With SG4, we obtain for a neutral zirconium-site vacancy (next to 1 Sc, 12 Zn and 3 Zr) in ScZr3Zn8 (P3m1, No. 156) (relative to the pure elements, supercell of 36 atoms) (remark: doubtful: it includes the strain energy of another functional's geometry) an energy of formation of 2.02 eV.
With DFT-HSE06, we obtain for indium tantalate(001) surface (C2/m, No. 12) (d_slab = 6.6 Å) a computed bandgap energy of 3.63 eV.
With DFT (LDA), we obtain for a neutral As-on-In antisite (next to 1 As and 3 P) in In2PAs (Pca21) (32-atom cell, from the pure elements) (remark: doubtful: it includes the strain energy of another functional's geometry) an energy of formation of 1.13 eV.
With PBEsol+D3(BJ), we obtain for RbPbTlBr6(11-20) surface (P312, No. 149) (d_slab = 7.5 Å) an E_vac − E_VBM of 6.62 eV.
Calculations on a neutral zinc-on-zirconium antisite in ZrCoZnIn (F-43m, No. 216) (32-site supercell) with DFT-HSE06 yield a DOS near EF (about ±0.4 eV) of 0.296 states/eV per atom, a spin polarization near EF of -22.94 %, a total magnetization of the cell of 13.29 μB and a maximum spin magnetic moment on a single atom of 1.930 μB.
Calculations on a lead atom occupying a tin lattice site in Ca2SnTe3 (C2/m, No. 12) (on 1 of 5 sublattice sites) with HLE17 yield a computed maximum gap around the Fermi energy of 1.763 eV and a computed ε(lowest unoccupied) − ε(highest occupied) of 1.763 eV.
Calculations on La2Hf (Immm, No. 71) with LAK yield a computed bandgap energy of 0.00 eV.
With DFT (LDA), we obtain for IrRh2Co4 (C2/m, No. 12) (remark: doubtful: it includes the strain energy of another functional's geometry) a ΔEf of 0.08 eV per atom.
Calculations on a neutral selenium-site vacancy (next to 1 Mo and 2 Nb) in a sheet of NbMo2Se6 (27-site supercell) with r2SCAN+D3(BJ) (remark: doubtful) yield an E_vac − E_CBM of 5.47 eV.
Calculations on an iridium atom occupying a silicon lattice site (site 2 of 5) in 15R-silicon carbide (on 1 of 20 sublattice sites) with DFT-r2SCAN (remark: doubtful) yield a total magnetization of the cell of 0.219 μB and a maximum spin magnetic moment on a single atom of 0.072 μB.
With DFT-HSE06, we obtain for SnHg3S4(100) surface (I-42m, No. 121) (d_slab = 9.0 Å) (remark: doubtful: it includes the strain energy of another functional's geometry) a surface energy per unit area of 0.26 J/m².
Calculations on MgHg2SeTe2 (Cm, No. 8) with DFT-r2SCAN yield a volume of 32.7 Å³/atom.
With PET-MAD-S 1.6 (machine-learned potential), we obtain for a neutral S interstitial in TiSn3S4Se4 (Pm) (24-atom cell, from the pure elements) (remark: doubtful: it includes the strain energy of another functional's geometry) an energy of formation of 1.07 eV.
With DFT-HSE06, we obtain for an indium atom occupying a vanadium lattice site in alpha-TeVO4 (on 1 of 8 sublattice sites) a unit-cell edge length a of 5.144 Å, a cell parameter along the b axis of 5.036 Å, a lattice parameter c of 12.65 Å, an average nearest-neighbor distance at the 6-coordinate dopant site of 2.147 Å and a lattice volume change on a per-atom basis of 2.288 %.
With DFT-PBEsol, we obtain for a (110) film of Pd2Au8Ag (about 8 Å thick (on the ordered crystal's own axes), with Cu for the outermost Au) a mean NN distance of 2.680 Å, a thickness excluding van der Waals radii of 6.590 Å and a nearest-neighbour distance from a substitution site to the rest of the slab of 2.519 Å.
With rVV10, we obtain for Tl substituting for In in In2ZrF6 (P-3m1) (25% Tl) a computed maximum gap around the Fermi energy of 3.564 eV and a computed ε(lowest unoccupied) − ε(highest occupied) of 3.564 eV.
With DFT-HSE06, we obtain for a neutral titanium-on-zinc antisite in TiNbZn4 (F-43m, No. 216) (relative to the pure elements, supercell of 24 atoms) (remark: doubtful: it includes the strain energy of another functional's geometry) an energy of formation of 0.56 eV.
With r2SCAN+D3(BJ)-ATM+SOC, we obtain for a sheet of Cu2Sb2S5 (C2/m) (1 layer) a ΔEf of -0.22 eV per atom.
With DFT-HSE06, we obtain for the (010) surface of TbSeO3Cl (Pnma) (3.5 Å film) a magnetic moment per atom of 1.00 μB/atom.
With DFT-r2SCAN, we obtain for Sc3S2 (R-3c, No. 167) a ΔEf of -1.64 eV per atom.
With DFT-HSE06, we obtain for Lu2S2Te(010) surface (Immm, No. 71) (d_slab = 13.1 Å) a computed bandgap energy of 2.74 eV.
With DFT (LDA), we obtain for the (010) surface of AcHO2 (P21/m) (12.2 Å film) (remark: doubtful: it includes the strain energy of another functional's geometry) a surface energy per unit area of 0.82 J/m².
With HSE12s, we obtain for NaRhS2 (P-3m1, No. 164) a volume of 17.6 Å³/atom.
With PBE0, we obtain for a neutral O vacancy (site 5 of 6) in CuZn2WO6 (P1) (30-atom cell) a total magnetization of the cell of 1 μB and a maximum spin magnetic moment on a single atom of 0.753 μB.
Calculations on β-dichromium nitride(10-10) surface (d_slab = 16.3 Å) with HSE12s (remark: doubtful: the cells may be in different spin or electronic states, so their differences needn't come from the stated change) yield a DOS near EF (about ±0.2 eV) of 0.351 states/eV per atom.
Calculations on Ca8BiAs3O2 (Amm2, No. 38) with DFT-PBEsol yield an electron band mass of 0.24 m₀.
With DFT-HSE06, we obtain for a neutral palladium-on-niobium antisite (site 2 of 4) in Nb4IrPd3Si4 (Pm, No. 6) (24-site supercell) a DOS near EF (about ±0.4 eV) of 0.372 states/eV per atom.
Calculations on a neutral Sc-on-Pt antisite in ScHfPt (Pnma) (24-atom cell) with DFT-r2SCAN yield a DOS near EF (about ±0.4 eV) of 0.764 states/eV per atom.
Calculations on a neutral gallium-on-lanthanum antisite (8-fold site) in La3YGa4 (P4/mmm, No. 123) (relative to the pure elements, supercell of 32 atoms) with DFT-PBEsol yield an energy of formation of 0.91 eV.
Calculations on Ga substituting for Cu in L10 AuCu (P4/mmm) (1 in 16) with DFT-PBEsol (remark: doubtful: it relaxed to a cell whose proportions differ from the given one's by over 8%) yield a DOS near EF (about ±0.4 eV) of 0.306 states/eV per atom.
Calculations on VIr2Te3Se3 (Cm, No. 8) with DFT-HSE06 yield a maximum spin magnetic moment on a single atom of 2.103 μB.
With DFT (LDA), we obtain for a two-dimensional structure of MoReS3Te (Pm, No. 6) (3-layer) (remark: doubtful: the cells may differ in a second way, such as a distortion that only some of them made, so their differences needn't come from the stated change) a DOS near EF (about ±0.2 eV) of 0.615 states/eV per atom.